Al at the Σ9 (114)[1-10] symmetric tilt grain boundary in bcc Mo, one solute atom per 0.84 nm² by r²SCAN (remark: not checked against measurements) -> free surface segregation energy E_seg (bulk Mo substitutional reference, most stable site on either fracture surface, exothermic negative) -1.23 eV